Calculated properties

An O atom (bonded to 2 Si at 1.64 to 1.66 Å and 1 Hf at 2.64 Å; 3.7 Å from the defect's centre; 1.1 Å into the amorphous SiO2 from the interface) at an O vacancy with added 2 H (charge 0; 0.3 Å into the amorphous SiO2 from the interface) in a stack of m-HfO2(001)/a-SiO2 heterostructure was studied in HSE06 (remark: one small model of the interface; atoms move off their sites), where its net charge on O from ground-state IAO population analysis equals -0.90 e.
An O atom (bonded to 1 Si at 1.64 Å, 1 Hf at 2.15 Å and 1 Zr at 2.21 Å; 3.0 Å from the defect's centre; 0.1 Å into the orthorhombic Hf0.5Zr0.5O2 from the interface) at an O vacancy with added F (charge +1; 0.7 Å into the orthorhombic Hf0.5Zr0.5O2 from the interface) in a stack of orthorhombic-phase (100) Hf0.5Zr0.5O2 on top of a-SiO2 was studied in HSE06 (remark: one small model of the interface; the alloy is an ordered stand-in), where its net charge on O from ground-state IAO population analysis equals -0.85 e.